Simulation summary

HSE06+D3(BJ) gives interstitial H near the interface of h-BN on monolayer WSe2 (0.5 Å from interface 2 on the monolayer WSe2 side, q = +1: bonded to 1 N, q = -1: bonded to 1 B) (remark: one site in one model; this method missed its lab check) an a_iso (183W, atom with the most spin, q = 0) of 31.6 MHz.